wurtzite GaN in P63mc, interstitial Ti, net spin 1 μB at charge +3 and 2 μB at charge +2 by r2SCAN + one-dimensional multiphonon theory with HSE06 coupling (remark: one vibration describes it poorly; from an extrapolated curve; the repulsion is overstated; such values missed their lab check badly, and real capture can be far faster) → hole trapping cross-section at 300 K, direct multiphonon mechanism, trap charge +2 before capture 1.2e-22 cm²
4H-SiC, vacancy–vacancy defect pair (V(C)–V(C)), both on k sites of C, spin moment 0 μB in charge state 0 and 1 μB in charge state -1 by HSE06 + one-dimensional multiphonon theory (remark: from an extrapolated curve; such values missed their lab check badly, and real capture can be far faster) → direct nonradiative multiphonon electron capture cross section at T = 300 K, initial charge state 0 7.7e-16 cm², direct nonradiative multiphonon electron capture cross section at T = 150 K, initial charge state 0 8e-16 cm², direct nonradiative multiphonon electron capture cross section at T = 450 K, initial charge state 0 8.5e-16 cm², direct multiphonon rate coefficient for electron capture at T = 300 K into the defect with initial charge q = 0 1.5e-08 cm³/s, Ea of the electron capture cross section around 300 K, defect initially in charge state 0 0.00 eV
ferroelectric orthorhombic HfO₂, titanium dopant on a hafnium site (Ti(Hf)), M_tot = 1 μ_B at q = -1, M_tot = 2 μ_B at q = -2 by DD-r2SCAN + one-dimensional multiphonon theory with HSE06 coupling (remark: such values missed their lab check badly, and real capture can be far faster) → direct nonradiative multiphonon electron capture cross section at T = 300 K, initial charge state -1 1.8e-17 cm²